Calculated properties

Crystal; Symmetry; System; Method; Remark; Result
amorphous Ta2O5; -; one triplet O2 molecule, at one cell's lowest site, centred 2.25 Å from the nearest atom of the undisturbed glass, closest contact O to O 2.41 Å, at rest; r2SCAN+rVV10; "a learned potential made the glass; the search can miss sites where the gas takes an electron or reacts"; "highest harmonic vibrational wavenumber of the guest in the rigid glass 1640 1/cm; rigid-host harmonic frequency ω of guest mode 2 (in descending order of frequency) 240 1/cm; 3rd highest harmonic vibrational wavenumber of the guest in the rigid glass 230 1/cm; 4th highest harmonic vibrational wavenumber of the guest in the rigid glass 200 1/cm; 5th highest harmonic vibrational wavenumber of the guest in the rigid glass 150 1/cm; 6th highest harmonic vibrational wavenumber of the guest in the rigid glass 60 1/cm"
the aqueous cleavage of the Si-O bond of Si(CH2OH)(OH)2-OSiH3 (a cluster model of a low-k film or a silane's monolayer) by OH⁻; -; 3 further explicit waters, etchant at 1 mol/L, associative path; ωB97M-V/C-PCM//B3LYP-D4; this method missed its lab check; "effective activation Gibbs energy at 25 °C (maximum rise above the lowest preceding minimum, reactants included) 46.7 kJ/mol; lg(k/s⁻¹) per bond from Eyring theory at 25 °C and c(etchant) = 1 mol/L 4.6"
pristine monoclinic HfO2(-111); -; ligand transfer O* + SOF2 → O-SOF* + F*, which hands F to a top Hf atom (originally bonded to 6 O), 1.31 nm² surface cell; transition-state theory on ωB97M-V//r2SCAN+rVV10; not checked against measurements; "log10 of the rate constant (s⁻¹) from the adsorbed state at 150 °C 12.0; log10 of the rate constant (s⁻¹) from the adsorbed state at 250 °C 12.1; log10 of the rate constant (s⁻¹) from the adsorbed state at 350 °C 12.2"
amorphous indium gallium oxide with an atomic In:Ga ratio of 3:1; -; "In atom (bonded to 5 O; 3.44 Å from the defect) at interstitial H (charge +1; as a hydroxyl; nearest metals In at 2.5 Å, In at 2.7 Å, In at 2.9 Å, In at 3.2 Å and In at 3.3 Å)"; LAK on r2SCAN geometries; "such values missed their lab check, which had only other elements; a learned potential made the glass"; ¹¹⁵In quadrupole coupling C_Q (eQV_zz/h) 196 MHz
amorphous Ga-Zn oxide (Ga:Zn = 5:1); -; "O atom (bonded to 3 Ga; 3.98 Å from the defect) at an O vacancy holding two H (charge +2; as one H on metal and a hydroxyl; the missing O was bonded to 3 Ga; nearest metals Ga at 1.8 Å, Ga at 2.0 Å, Ga at 2.2 Å, Ga at 3.1 Å and Zn at 3.6 Å)"; r2SCAN meta-GGA; "not checked against measurements; a learned potential made the glass; without the cell's charged background, about 0.2 eV higher per unit of positive charge; with the core hole its sign may differ"; "initial-state contribution to the O 1s binding energy shift from the average over O atoms in the defect-free film 0.08 eV; initial-state O 1s core-level shift (CLS) from the same atom's binding energy in the pristine structure 0.36 eV"
Y2O3 glass; -; reaction Y-O + HCl → Y-Cl + H-O of one molecule with one Y-O bond, product state at one 2.32 Å bond chosen for a low-energy transition state, attacked Y bonded to 6 O, leaving O bonded to 3 Y at 96° and 131° to that bond; r2SCAN+rVV10; "a learned potential made the glass; other bonds change too; the molecule falls apart with no barrier"; "Y···O separation of the attacked centre and the leaving atom 3.41 angstrom; Y···Cl separation of the attacked centre and the guest molecule's Cl 2.95 angstrom; Cl–H distance (Cl from the molecule, H the transferred atom) 2.02 angstrom; d(O_leaving–H_transferred) 0.98 angstrom"
Hf(NEtMe)4 adsorbed on Si(111), with one Cl on each top Si atom; -; molecular adsorbate, areal density 0.65 nm⁻²; r2SCAN+rVV10; the gap nearly closes, so it's sensitive to the cell and method; "sum of the net atomic Bader charges over the adsorbate 0.04 e; E_vac(after adsorption) − E_vac(before adsorption) -0.10 eV"
α-GaN; -; complex of a nitrogen vacancy and manganese substituting for gallium, charge +2, spin 3/2, about Cs symmetry, nucleus: Mn with 3 N at 1.90 to 1.91 Å, part of the defect and with the most spin; DD-PBE0 on HSE06 geometries; "not checked against measurements; may be spin-contaminated"; e²Qq/h (⁵⁵Mn) -83.1 MHz
hydroxylated monoclinic ZrO2(-111), with 4.5 bridging OH per nm²; -; band of the Hf-O stretch of O bonded to Hf and two Zr (one mode per cell) at the reacting site after the step O-H* + HfCl4 → O-HfCl3* + HCl, 1.3 nm² cell; r2SCAN+rVV10; "not checked against measurements; the product may have lower forms"; IR intensity per cell with the field normal to the surface 110 km/mol
amorphous indium zinc oxide with an atomic In:Zn ratio of 1:2; -; "O atom (bonded to 1 In and 3 Zn; 2.78 Å from the defect) at an O vacancy holding two H (charge +2; as one H on metal and a hydroxyl; the missing O was bonded to 2 In and 2 Zn; nearest metals In at 2.1 Å, Zn at 2.1 Å, Zn at 2.4 Å, In at 2.8 Å and Zn at 3.0 Å)"; r2SCAN meta-GGA; "not checked against measurements; a learned potential made the glass; without the cell's charged background, about 0.2 eV higher per unit of positive charge; with the core hole its sign may differ"; "initial-state contribution to the O 1s binding energy shift from the average over O atoms in the defect-free film -0.02 eV; initial-state O 1s core-level shift (CLS) from the same atom's binding energy in the pristine structure 0.32 eV"
orthorhombic Hf0.5Zr0.5O2 between TiN(111) electrodes; -; "Ti atom (bonded to 4 N at 2.02 to 2.11 Å and 1 O at 2.11 Å; 3.0 Å from the defect's centre; in the electrode's outer plane that the polarization points towards) at a Ti vacancy (in the electrode's outer plane that the polarization points towards) in a stack"; PBEsol ΔSCF on r2SCAN geometries; "atoms' shifts narrowly missed their lab check; one small model of the interface; atoms move off their sites; the stack's own moments are left out"; "EB(Ti 2p, with defect) − EB(Ti 2p, same atom without defect) -0.03 eV; contribution of initial-state effects to the titanium 2p XPS shift compared with the same atom without the defect -0.10 eV; Ti 2p chemical shift due to final-state effects, relative to the same atom in the defect-free system 0.07 eV"
HCO adsorbed on the Mo(321) surface precovered with 3.0 × 10^14 (CH3)3CN/cm²; -; surface cell area 1.67 nm²; rev-vdW-DF2; "the layer has a lower arrangement that the search missed; the search may have missed a lower arrangement of the layer"; "Bader net charge Q_ads -1.24 e; change in work function due to adsorption 0.02 eV; highest harmonic vibrational frequency of the adsorbate 2360 1/cm"
unterminated amorphous Al2O3; -; one impact of a neutral 50 eV Ar atom, normally incident, aimed 0.83 Å from O at depth 1.5 Å and 1.21 Å from Al at depth 1.9 Å, substrate temperature 0 K, depths relative to the highest substrate atom, negative above it; r2SCAN molecular dynamics; "one trajectory, not a mean; a learned potential made the glass"; "projectile depth position (t = 26.5 fs) 1.39 angstrom; projectile depth position (t = 36.1 fs) 1.89 angstrom; projectile depth position (t = 70.1 fs) 2.96 angstrom; projectile depth position (t = 113.7 fs) 4.12 angstrom; projectile depth position (t = 217.4 fs) 4.67 angstrom; projectile depth position (t = 298.7 fs) 4.54 angstrom"
initially bare NbN(100), after replacing 5.2 N per nm² by 3 F each; -; reaction N(surface) + 3 HF(g) → 3 F(surface) + NH3(g), 0.78 nm² cell; rev-vdW-DF2//r2SCAN+rVV10; "not checked against measurements; a rebuilt layer, which a real surface needn't reach; the slab may be too thin"; "mean reaction energy between zero coverage and this coverage -2.63 eV; mean energy change of the reaction on going from 2.6 nm⁻² to this coverage -2.11 eV"
HfSiO4; I41/amd; Ni on Hf's site, charge -1, spin 3/2, about Cs symmetry, nucleus: O with 1 Si at 1.62 Å, 1 Ni at 1.99 Å and 1 Hf at 2.20 Å, 1.99 Å from the atom with the most spin; HSE06 hybrid DFT; -; "isotropic hyperfine parameter a for ¹⁷O -26.1 MHz; electron–nuclear dipolar coupling constant T for ¹⁷O (A∥ = A_iso + 2T) -5.11 MHz; ¹⁷O nuclear quadrupole coupling e²Qq/h 3.91 MHz; nuclear quadrupole coupling asymmetry η 0.83; net unpaired spin inside the atomic Voronoi polyhedron 0.077 electrons; s contribution to the site's PAW-sphere spin magnetisation 0.009 electrons"
aqueous cleavage of the Zn-O bond of Zn(OH)(H2O)2-OIn(OH)2(H2O) (a cluster model of an oxide of In, Ga, Zn or Sn, such as IGZO or ITO) by H2O2 (keeping its O-O bond); -; 3 additional explicit waters, etchant concentration 1 mol/L, via initial coordination of the entering group to the metal; LC-ωPBE-D3(BJ)/SMD//B3LYP-D4; "this method missed its lab check; the change with temperature is unreliable; the metal has fewer neighbors than in many solids, so may react far more easily than its film; the metal may hold too few waters; ωB97M-V's barriers on metals are below measured ones; forms with a further bridge, which can be much lower, were left out"; lg(k/s⁻¹) per bond from Eyring theory at 80 °C and c(etchant) = 1 mol/L 6.9
a Ge dangling bond (backed by two Ge and one O) near the interface of HfO2 on Ge(001); -; 0.4 Å into the Ge from interface 2, the lower (001) face of Ge against HfO2, total charge 0, reaction: among the atoms of Ge-H + HF, a step that breaks Ge-H, O-Hf, Hf-O, O-H and Hf-F and forms Ge-F, Hf-O and H-H; HSE06 hybrid DFT; "one path at one site in one model; a more direct path may be much lower; an end point may not be fully relaxed; may include a change elsewhere in the stack; more than one step, with one saddle converged; not checked against measurements"; energy at the top of the reaction barrier, taking the isolated uncharged passivated site plus HF in vacuum as zero 0.50 eV
clean Ta(110); -; ordered monolayer of the alkyne C12H5F17 (R-C≡CH → RCC* + ½ H2, R = 1H,1H,2H,2H-perfluorodecyl), 3.72 molecules/nm², 2 per cell; r2SCAN+rVV10 on rev-vdW-DF2 geometries; not checked against measurements; "monolayer formation energy per molecule from the uncoated substrate and the vapor (negative values favorable) -5.19 eV; bare-surface work function Φ0 5.01 eV"
thermal ALD of ZrAl3 on Al-terminated D023-ZrAl3(110) from Zr(CH3O)(MeCp)2(CH3), then Al(N(CH3)2)3, then H2; -; doses: 10 Pa for 2 s then 100 Pa for 10 s then 100 Pa for 10 s, with 5 s purges; a mean-field microkinetic model on rev-vdW-DF2 (worse than guessing on published processes); "this model missed its lab check; the model has no sink for the precursor's carbon, so any that stays limits growth; saturation is unsure, as dense layers rebuild the surface; no growth of ZrAl3, with solid ZrC favoured; that may be false, as this functional puts deposition too far uphill"; "net number of Al atoms deposited per unit area per cycle at 100 °C 0.00 atoms/nm²; net number of Zr atoms deposited per unit area per cycle at 100 °C 0.00 atoms/nm²"
reactant complex of the gas-phase reaction Mo((CH3)3CN)2(N(CH3)2)2 + SiH3OH → Mo((CH3)3CN)2(N(CH3)2)(OSiH3) + HN(CH3)2; -; "singlet; second reactant: a molecular model of a lone silanol, in its smallest model; surface modeled: silica"; ωB97X-D3(BJ); -; "scissile Mo–N bond distance 1.99 angstrom; MBO of the Mo–N bond that breaks in the reaction 0.69; scissile H–O bond distance 0.99 angstrom; MBO of the H–O bond that breaks in the reaction 0.83; r(Mo–O) for the bond made in the reaction 3.66 angstrom; Mayer bond order (MBO) of the Mo–O bond created during the reaction 0.06"
rutile GeO2; P42/mnm; interstitial Mn; r2SCAN meta-GGA; a lower state may be missing; "number of unpaired electrons in the +4 charge state 3; number of unpaired electrons in the +3 charge state 4; number of unpaired electrons in the +1 charge state 4; local magnetic moment on the Mn atom in charge state +4, within its PAW sphere 2.77 μB; local magnetic moment on the Mn atom in charge state +3, within its PAW sphere 3.60 μB; local magnetic moment on the Mn atom in charge state +1, within its PAW sphere 3.81 μB"
aqueous [Zn(CH2N5)2(OH)(H2O)]⁻; -; "distorted tetrahedral, singlet, ligand bound by 2 ring N; ligand, in any protonation state: 5-aminotetrazolate"; ωB97M-V/SMD//B3LYP-D4 with no outer waters; -; "lowest Wiberg bond order from Zn to the ligand's ring N 0.18; highest Wiberg bond order from Zn to the ligand's ring N 0.20; WBI(Zn–OH) 0.25; zinc–water Wiberg bond order (WBO) 0.09"
the reaction AlH(CH3)2* → Al(CH3)2* + H* on Al-terminated γ-TiAl(110) precovered with 17.5 Al per nm²; -; 1.37 nm² cell; harmonic transition-state theory on RPBE//rev-vdW-DF2; -; base-10 logarithm of the reactive sticking coefficient at 300 °C -0.7
amorphous InGaZnO4 with 6.9 OH per nm²; -; "band of the C-C stretch of CH3 bonded to C (mixed with the rock of CH3 bonded to C; skeletal bend at C bonded to three C and N; the highest in wavenumber of 4 such; 2 modes per cell) at the reacting site before the step O-SiH2(NHtBu)* + H2O → O-SiH2(OH)* + tBuNH2 (earlier: SiH2(NHtBu)2 binds at O-H and loses NHtBu as tBuNH2), 1.2 nm² cell"; rev-vdW-DF2; "not checked against measurements; one small patch, and a learned potential made the glass"; IR intensity per cell with the field normal to the surface 17 km/mol
amorphous Ga-Zn oxide (Ga:Zn = 1:2); -; "Ga atom (bonded to 4 O; to 5 O without the defect; 2.18 Å from the defect) at an O vacancy with one H 2.1 Å away (charge +1; as H on metal; the missing O was bonded to 3 Ga; the metals nearest to the vacant site are Ga at 1.9 Å, Ga at 2.2 Å, Ga at 2.4 Å, Zn at 2.6 Å and Zn at 2.7 Å)"; r2SCAN meta-GGA; "not checked against measurements; a learned potential made the glass; without the cell's charged background, about 0.2 eV higher per unit of positive charge; with the core hole its sign may differ"; "initial-state contribution to the Ga 1s binding energy shift from the average over Ga atoms in the defect-free film 0.08 eV; initial-state Ga 1s core-level shift (CLS) from the same atom's binding energy in the pristine structure 0.12 eV"
Al(N(CH3)2)3* → Al(N(CH3)2)2* + N(CH3)2* on the Al/Ru-terminated RuAl(110) surface; -; -; rev-vdW-DF2; this method missed its lab check; "intrinsic activation energy of the surface step, from the adsorbed reactant 0.59 eV; transition-state energy relative to the gas-phase reactant -2.37 eV"
the product complex of the gas-phase abstraction MoCl4 + GeH3 → MoCl3 + GeH3Cl; -; quartet; r2SCAN-D4//ωB97X-D3(BJ); not checked against measurements; relative enthalpy at 298 K (vs. separated reactants) -72.8 kJ/mol
ZrC; Fm-3m; Os on C's site, rich limits set by the pure elements or spontaneous vacancies, ignoring other compounds; PBEsol on r2SCAN geometries; not checked against measurements; "defect formation energy of dissolved Os, Zr-rich chemical potentials, bulk Os reference 6.39 eV; defect formation energy of dissolved Os, C-rich chemical potentials, bulk Os reference 7.35 eV"
a perfect crystal of hcp Ru; -; pulled normal to (10-13) at 0 K with the lateral lattice held and no shear, in its smallest cell, which allows no slip, tension positive; GGA-PBEsol; -; "tensile stress at 13.5% strain 41.6 GPa; tensile stress at 15% strain 39.8 GPa; tensile stress at 18% strain 37.4 GPa; tensile stress at 21% strain 36.0 GPa"
bare GaAs(110) surface with no adsorbates; -; band of the symmetric C-H stretch of CH3 bonded to N (2 modes per cell) at the reacting site after the step SiMe3(NMe2) → SiMe3* + NMe2*, cell area 1.4 nm²; GGA-PBEsol; the product may have lower forms; intensity-weighted average harmonic wavenumber 2838 1/cm
surface reaction Ti(CH3)Cl_ads → Ti(CH3)_ads + Cl_ads on Ti5Si3(0001), Si/Ti termination; -; -; r2SCAN+rVV10//rev-vdW-DF2; "this method puts whole depositions too far uphill; run without spin, with rev-vdW-DF2's change with spin added; the program warned about an electronic state"; reaction energy with each species adsorbed separately -0.42 eV
α-cristobalite SiO2(101) with 4.9 single silanols per nm²; -; "band of the O-H stretch of hydrogen-bonded OH bonded to Si (the higher in wavenumber of 2 such; one mode per cell) at the reacting site after the step O-H* + SiMe3(NEt2) → O-SiMe2(NEt2)* + CH4, 1.6 nm² cell"; GGA-PBEsol; "such values missed their lab check in r2SCAN+rVV10; the product may have lower forms"; wave number (harmonic) 3297 1/cm